1. MgScHfFe in P4mm: HSE12+SOC calculated electronic band gap 0.00 eV